compound  space group  theory  remark  ΔE$_{f}$ [eV/atom]  experimental value
Ba4PtOI2  P2/m  mBEEF  doubtful: it includes the strain energy of another functional's geometry  -1.71  -
LiAlPb$_{2}$O$_{6}$  R3  AM05  doubtful: it includes the strain energy of another functional's geometry  -1.64  -
ZrTiSn2S8  C2/m  DFT (PBEsol)  -  -0.89  -
CuInSe$_{2}$  C2/m  PET-OMat-S (machine-learned potential)  -  -0.27  CuInSe2 (I-42d): formation enthalpy = -200 kJ/mol